Simulation summary

Crystal, Symmetry, System, Method, Result
Zr₃Pd₄Ge₄, Immm, -, r2SCAN, "r2SCAN resistivity of a square wire of width 8 nm at 300 K, including any spin-orbit correction 77.2 micro-ohm cm; electron transport relaxation time τtr at 300 K (Drude model, r2SCAN, incl. any SOC correction) 25.7 fs; electrical resistivity due to phonon scattering at 77 K in the Ziman approximation, using r2SCAN with any correction for spin-orbit interaction 10.26 micro-ohm cm; plasma frequency (r2SCAN, with any SOC correction) 1.76 eV; temperature coefficient of resistivity (TCR) due to electron-phonon scattering at 300 K 0.357 % per K; r2SCAN electrical resistivity anisotropy ratio (max/min, including any SOC correction) 4.88"
RbCuO, I4/mmm, -, HSE06, computed minimum direct band gap 2.78 eV
Hf₂AgN, Cmcm, -, HSE06, average volume per atom 15.8 Å³/atom
RbAg3Al2, P6/mmm, "(10-10) surface, another cut", r2SCAN, surface energy γ 0.59 J/m2
Ba₃AlO₅, Pnma, -, r2SCAN, E_form -2.85 eV/atom
spiroffite (Mn₂Te₃O₈), -, -, r2SCAN, net spin moment 0.00 Bohr magnetons per atom
Mn₈Rh, I4/mmm, -, r2SCAN+DMFT at 600 K with a fixed double counting, "sensitivity of the electrical resistivity to a factor-of-ten decrease in the assumed scattering rate 3 %; DMFT power factor in the paramagnetic state at 600 K 0.0 μW/(cm K²); κel (DMFT, PM phase, T = 600 K) 10.4 W/m-K"
Na₄Sn₂Bi₅, P2/m, (10-1) surface, r2SCAN+rVV10, surface energy γ 0.37 J/m2
AgZnInTe₃, Cm, -, HSE06, computed band-gap energy 0.97 eV
Ca₂PdGa₇, P-4m2, gap: HSE06, "Meep, on r2SCAN", two-pitch best-focus delta of the mask 15.1 nm; dense-line contrast of the mask 92.4 %
alpha-TaO(PO₄), -, -, an optimally tuned hybrid with spin-orbit coupling, computed band-gap energy 6.35 eV
Zn2AlO2N, Cmc21, -, r2SCAN, shear modulus G 66 GPa; Young's modulus 175 GPa